Formula	Symmetry	Method	Result
Ba3Pd3Pt	C2/m	r2SCAN	states at the Fermi level per eV per atom of its element (Ba 5d) 0.30; states at the Fermi level per eV per atom of its element (Pd 4d) 0.17; states at the Fermi level per eV per atom of its element (Pt 5d) 0.39
LaTiSb2	P4/nmm	r2SCAN+rVV10	volume 26.6 Å³ per atom